DFT results

SCAN0 run on ordered BeCu2Sn0.5Ge0.5S4 (C2) (remark: doubtful: it includes the strain energy of another functional's geometry) finished: energy of mixing ΔE_mix (reference states: BeCu2GeS4 and BeCu2SnS4, both in space group I-4) = 5.233 meV atom⁻¹